HSE06 predicts that the (0 0 1) surface of Nb2TiGe6 (space group C222) (film 13.5 angstroms in thickness) has a density of electronic states g(E) within roughly 0.2 eV on either side of the Fermi level of 0.538 states/eV per atom. HSE06 predicts that the (11-20) surface of Cu2PtRh (space group R3m) (film 8.0 angstroms in thickness) has a WF of 4.56 eV. PBEsol predicts that a 2D slab of Bi2Sb2S3Te3 has a conduction band minimum below the vacuum level of 4.68 eV. r²SCAN predicts that a neutral Pd vacancy (next to 8 Pd and 6 Sn) in Mn2Pd7Sn3 (space group I4/mmm) (24-atom cell) has a density of electronic states g(E) within roughly 0.4 eV on either side of the Fermi level of 0.416 states/eV per atom, a spin polarization near EF of -8.32 %, a net μ_spin per cell of 17.74 μB and a maximum spin magnetic moment on a single atom of 4.305 μB. HSE06+D3(BJ) gives a neutral Se interstitial in Sb2Se (space group P-3m1) (36-atom cell, Se-rich) (remark: doubtful: it includes the strain energy of another functional's geometry) a defect formation energy of 0.88 eV. optB88-vdW predicts that the (0001) surface of Pb3Ba (space group R-3m) (film 5.7 angstroms in thickness) (remark: doubtful: it includes the strain energy of another functional's geometry) has a surface energy γ of 0.42 J m⁻². r²SCAN gives SnGePb5Si (space group P222) (remark: doubtful: the cell and its end members may not have kept one structure) an alloy formation enthalpy from the P-42m parent compounds SnGeSi6 and SnGePb6 of 92.02 meV/atom. SevenNet-0 (machine-learned potential) predicts that the (1 0 0) surface of GaRh2BaAs (space group I4mm) (film 4.2 angstroms in thickness) has a surface energy γ of 0.97 J m⁻². PET-OMAD-S+D3(BJ) (machine-learned potential) predicts that Sb4Te4Se3S (space group P1) has a bulk modulus B of 43 GPa. r²SCAN gives Pd3Rh2 (space group R-3m) a unit-cell edge length a of 2.736 Å, a c of 33.36 Å, a D_calc of 12.09 g/cm3, a nearest-neighbor distance averaged over all atoms of 2.689 Å and a minimum interatomic distance of 2.624 Å. r²SCAN gives the (110) surface of NaRaIrH6 (space group F-43m) (11.2 Å film) a valence band maximum below the vacuum level of 4.56 eV. PBEsol predicts that a neutral P-on-Al antisite (site 2 of 3) in Al3In3PAs5 (space group R3) (24-atom cell, μi = μi(pure element)) has a defect formation energy of 2.41 eV.